Computed values

| crystal | functional | energy relative to the initial configuration [eV] |
|---|---|---|
| SiC: 4H-SiC with 1 Al and 3 C added, and 3 Si removed, structure ae31fc | PBEsol | -13.09 |